First-principles data

Crystal; Symmetry; Theory; Energy of formation [eV per atom]; experiment
rhombohedral lanthanum aluminium oxide; R-3c, #167; DFT-LDA; -3.73; formation enthalpy = -3588 kJ/mol for La2Al2O6 (298 K)
ordered In₀.₄Ga₀.₆P; R3m, #160; AM05; -0.30; -